compound & symmetry & functional & n(0) & high-frequency dielectric constant & real refractive index (589 nm) & long-wavelength refractive-index anisotropy & birefringence at a wavelength of 589 nm & direct-transition absorption onset at α = 1 × 10⁴ cm⁻¹ [eV] \\
\hline
Ca4AsS2Cl & No. 139 & r2SCAN shifted to the HSE06 gap & 2.27 & 5.17 & 2.48 & 0.027 & 0.105 & 2.29 \\